In2O3 (amorphous), O atom (bonded to 3 In at 2.03 to 2.07 Å) (the higher in coupling of 2 such), defect-free, quenched sample 2
functional: r²SCAN with semicore states
remark: such values missed their lab check; a learned potential made the glass
quadrupole coupling C_Q of ¹⁷O: 6.14 MHz

low-density a-InGaZnO4 (ρ = 5.53 g/cm³), O atom (bonded to 1 In, 1 Ga and 1 Zn; 3.24 Å from the defect) at interstitial H (charge -1; as a hydroxyl; nearest metals Ga at 2.4 Å, Ga at 2.5 Å, Zn at 2.5 Å, Zn at 2.7 Å and In at 2.9 Å)
functional: HSE06 on r²SCAN geometries
remark: such values missed their lab check; a learned potential made the glass; metals trap two of the electrons, and in HSE06 such forms are almost never as stable as charge +1; includes a lasting rearrangement of the glass
quadrupole coupling C_Q of ¹⁷O: 5.30 MHz

amorphous In-Ga-Zn oxide (In:Ga:Zn = 5:1:3), O atom (bonded to 2 In and 2 Zn; 3.25 Å from the defect) at an O vacancy holding one H (charge +1; as H on metal; the missing O was bonded to 2 In and 2 Zn; nearest metals Zn at 1.7 Å, In at 2.5 Å, In at 2.7 Å, Zn at 2.8 Å and Ga at 3.1 Å)
functional: LAK on r²SCAN geometries
remark: such values missed their lab check; a learned potential made the glass; includes a lasting rearrangement of the glass
quadrupole coupling C_Q of ¹⁷O: 2.40 MHz

In-Ga-Zn oxide (amorphous, 2:1:2 metal atomic ratio), O atom (bonded to 2 In and 2 Zn at 1.92 to 2.20 Å), defect-free, quenched sample 1
functional: r²SCAN
remark: such values missed their lab check; a learned potential made the glass
quadrupole coupling C_Q of ¹⁷O: 3.50 MHz
field-gradient asymmetry η: 0.15

In-Ga-Zn oxide (amorphous, 1:1:4 metal atomic ratio), O atom (bonded to 2 In, 1 Ga and 1 Zn; 3.99 Å from the defect) at an O vacancy holding one H (charge +1; as H on metal; the missing O was bonded to 1 In and 3 Zn; nearest metals Zn at 1.9 Å, Zn at 1.9 Å, Zn at 1.9 Å, In at 2.4 Å and Zn at 3.4 Å)
functional: HSE06 on r²SCAN geometries
remark: such values missed their lab check; a learned potential made the glass
quadrupole coupling C_Q of ¹⁷O: 1.79 MHz

In-Ga-Zn oxide (amorphous, 4:2:3 metal atomic ratio), O atom (bonded to 3 In at 2.09 to 2.15 Å) (the higher in coupling of 2 such), defect-free, quenched sample 3
functional: r²SCAN
remark: such values missed their lab check; a learned potential made the glass
quadrupole coupling C_Q of ¹⁷O: 5.49 MHz
field-gradient asymmetry η: 0.23

In-Ga-Zn oxide (amorphous, 2:1:1 metal atomic ratio), O atom (bonded to 3 In and 1 Zn at 2.04 to 2.11 Å), defect-free, quenched sample 7
functional: r²SCAN
remark: such values missed their lab check; a learned potential made the glass
quadrupole coupling C_Q of ¹⁷O: -3.09 MHz
field-gradient asymmetry η: 0.33

In-Ga-Zn oxide (amorphous, 1:2:1 metal atomic ratio), O atom (bonded to 1 Ga and 3 Zn; 2.70 Å from the defect) at interstitial H (charge -1; as a hydroxyl; nearest metals Zn at 2.3 Å, Zn at 2.4 Å, Ga at 2.5 Å, In at 2.7 Å and In at 3.0 Å)
functional: r²SCAN
remark: such values missed their lab check; a learned potential made the glass; metals trap two of the electrons, and in HSE06 such forms are almost never as stable as charge +1
quadrupole coupling C_Q of ¹⁷O: 1.85 MHz
field-gradient asymmetry η: 0.67

amorphous Ga-Zn oxide (Ga:Zn = 2:1), O atom (bonded to 1 Ga and 2 Zn; 3.16 Å from the defect) at an O vacancy holding one H (charge +1; as H on metal; the missing O was bonded to 3 Ga; nearest metals Ga at 1.8 Å, Ga at 2.0 Å, Ga at 2.3 Å, Zn at 3.2 Å and Ga at 3.3 Å)
functional: HSE06 on r²SCAN geometries
remark: such values missed their lab check; a learned potential made the glass
quadrupole coupling C_Q of ¹⁷O: -4.25 MHz

In-Ga-Zn oxide (amorphous, 2:2:1 metal atomic ratio), O atom (bonded to 2 In and 1 Ga at 1.86 to 2.16 Å), defect-free, quenched sample 2
functional: HSE06 on r²SCAN geometries
remark: such values missed their lab check; a learned potential made the glass
quadrupole coupling C_Q of ¹⁷O: 4.56 MHz

In-Ga-Zn oxide (amorphous, 3:1:2 metal atomic ratio), O atom (bonded to 3 In; to 3 In and 1 Zn without the defect; 2.82 Å from the defect) at interstitial H (charge -1; as H on metal; nearest metals In at 1.8 Å, In at 2.1 Å, Zn at 2.6 Å, Ga at 3.1 Å and In at 3.2 Å)
functional: HSE06 on r²SCAN geometries
remark: such values missed their lab check; a learned potential made the glass; usually not the lowest form at this charge
quadrupole coupling C_Q of ¹⁷O: 5.04 MHz

amorphous Ga-Zn oxide (Ga:Zn = 5:1), O atom (bonded to 2 Ga and 2 Zn; to 1 Ga and 2 Zn without the defect; 2.40 Å from the defect) at an O vacancy (charge 0; the missing O was bonded to 3 Ga; nearest metals Ga at 1.4 Å, Ga at 1.5 Å, Ga at 2.1 Å, Ga at 3.2 Å and Ga at 3.3 Å)
functional: HSE06 on r²SCAN geometries
remark: such values missed their lab check; a learned potential made the glass; the sign means little, as η is near 1
quadrupole coupling C_Q of ¹⁷O: -2.42 MHz

amorphous indium gallium oxide with an atomic In:Ga ratio of 1:5, O atom (neighbours Ga at 1.79 Å (which has 4 O), Ga at 1.82 Å (4 O); 3.7 Å from the defect) at an O vacancy (charge +2; the missing O was bonded to 4 Ga; nearest metals Ga at 2.2 Å, Ga at 2.2 Å, Ga at 2.5 Å, Ga at 2.7 Å and Ga at 3.5 Å)
functional: HSE06 on r²SCAN geometries
remark: such values missed their lab check; a learned potential made the glass
quadrupole coupling C_Q of ¹⁷O: 4.96 MHz
field-gradient asymmetry η: 0.83

amorphous In-Ga-Zn oxide (In:Ga:Zn = 1:1:2), O atom (bonded to 2 Ga and 1 Zn; 2.93 Å from the defect) at an O vacancy (charge 0; the missing O was bonded to 2 Ga and 1 Zn; nearest metals Ga at 1.5 Å, Ga at 1.8 Å, Ga at 3.2 Å, Zn at 3.3 Å and Zn at 3.4 Å)
functional: LAK on r²SCAN geometries
remark: such values missed their lab check; a learned potential made the glass; includes a lasting rearrangement of the glass
quadrupole coupling C_Q of ¹⁷O: -5.45 MHz

amorphous In-Ga-Zn oxide (In:Ga:Zn = 1:3:2), O atom (bonded to 2 Ga and 1 Zn; 3.16 Å from the defect) at an O vacancy holding one H (charge -1; as H on metal; the missing O was bonded to 1 In, 1 Ga and 2 Zn; nearest metals Zn at 1.4 Å, Ga at 1.6 Å, Zn at 2.3 Å, In at 2.4 Å and Ga at 3.4 Å)
functional: LAK on r²SCAN geometries
remark: such values missed their lab check; a learned potential made the glass; it may ionize in a larger cell; metals trap two of the electrons, and in HSE06 such forms are almost never as stable as charge +1
quadrupole coupling C_Q of ¹⁷O: 4.21 MHz

amorphous indium gallium oxide with an atomic In:Ga ratio of 3:1, O atom (bonded to 2 In and 1 Ga; 2.89 Å from the defect) (the higher in coupling of 2 such) at an O vacancy holding one H (charge -1; as H on metal; the missing O was bonded to 1 In and 2 Ga; nearest metals Ga at 1.8 Å, In at 2.0 Å, Ga at 2.7 Å, Ga at 3.0 Å and Ga at 3.5 Å)
functional: HSE06 on r²SCAN geometries
remark: such values missed their lab check; a learned potential made the glass; it may ionize in a larger cell; metals trap two of the electrons, and in HSE06 such forms are almost never as stable as charge +1; the sign means little, as η is near 1
quadrupole coupling C_Q of ¹⁷O: -4.82 MHz

amorphous indium gallium oxide with an atomic In:Ga ratio of 1:1, O atom (bonded to 2 In and 2 Ga at 1.94 to 2.34 Å), defect-free, quenched sample 2
functional: r²SCAN
remark: such values missed their lab check; a learned potential made the glass
quadrupole coupling C_Q of ¹⁷O: 2.15 MHz
field-gradient asymmetry η: 0.83

In-Ga-Zn oxide (amorphous, 4:1:1 metal atomic ratio), O atom (bonded to 2 In, 1 Ga and 1 Zn at 1.99 to 2.23 Å), defect-free, quenched sample 4
functional: r²SCAN
remark: such values missed their lab check; a learned potential made the glass
quadrupole coupling C_Q of ¹⁷O: 2.88 MHz
field-gradient asymmetry η: 0.31

In-Ga-Zn oxide (amorphous, 2:1:3 metal atomic ratio), O atom (bonded to 2 In and 1 Zn; 3.30 Å from the defect) at interstitial H (charge +1; as a hydroxyl; nearest metals In at 2.3 Å, Zn at 2.5 Å, In at 2.6 Å, Zn at 3.0 Å and In at 3.1 Å)
functional: LAK on r²SCAN geometries
remark: such values missed their lab check; a learned potential made the glass
quadrupole coupling C_Q of ¹⁷O: 3.35 MHz

amorphous In-Ga oxide (In:Ga = 2:1), O atom (bonded to 3 In and 1 Ga at 1.87 to 2.26 Å), defect-free, quenched sample 1
functional: LAK on r²SCAN geometries
remark: such values missed their lab check; a learned potential made the glass
quadrupole coupling C_Q of ¹⁷O: -2.78 MHz

amorphous In-Ga-Zn oxide (In:Ga:Zn = 10:1:1), O atom (bonded to 3 In and 1 Zn; 3.51 Å from the defect) at an O vacancy holding one H (charge -1; as H on metal; the missing O was bonded to 4 In; nearest metals In at 1.7 Å, In at 1.9 Å, In at 2.2 Å, In at 3.1 Å and In at 3.7 Å)
functional: r²SCAN
remark: such values missed their lab check; a learned potential made the glass; it may ionize in a larger cell; metals trap two of the electrons, and in HSE06 such forms are almost never as stable as charge +1
quadrupole coupling C_Q of ¹⁷O: 3.35 MHz
field-gradient asymmetry η: 0.69

amorphous gallium zinc oxide with an atomic Ga:Zn ratio of 1:1, O atom (bonded to 2 Ga and 1 Zn at 1.82 to 1.96 Å), defect-free, quenched sample 2
functional: HSE06 on r²SCAN geometries
remark: such values missed their lab check; a learned potential made the glass
quadrupole coupling C_Q of ¹⁷O: 5.21 MHz

amorphous indium zinc oxide with an atomic In:Zn ratio of 5:1, O atom (bonded to 3 In and 1 Zn; 2.63 Å from the defect) at an O vacancy holding two H (charge 0; as two H on metals; the missing O was bonded to 4 In and 1 Zn; nearest metals Zn at 1.7 Å, In at 2.4 Å, In at 2.6 Å, In at 2.7 Å and In at 2.7 Å)
functional: r²SCAN
remark: such values missed their lab check; a learned potential made the glass
quadrupole coupling C_Q of ¹⁷O: -1.61 MHz
field-gradient asymmetry η: 0.87

amorphous In-Zn oxide (In:Zn = 1:3), O atom (bonded to 2 In and 2 Zn at 2.05 to 2.24 Å), defect-free, quenched sample 3
functional: HSE06 on r²SCAN geometries
remark: such values missed their lab check; a learned potential made the glass
quadrupole coupling C_Q of ¹⁷O: 3.25 MHz